First-principles data

Task: estimate the B3LYP-D4/C-PCM result for the second transition state for Al–P bond cleavage in AlCl2(H2O)-PH2 (AlP cluster model) by HF in aqueous solution (3 further explicit waters, etchant at 1 mol/L, a path on which the metal first binds the new group; at this point: Al-F forms and H transfer).
Answer: Al-P distance (bond to the leaving group) 2.525 Å, magnitude of the imaginary frequency 160 cm-1, Al-F distance (forming bond) 2.663 Å and angle between the forming bond and the bond to the leaving group 82 degrees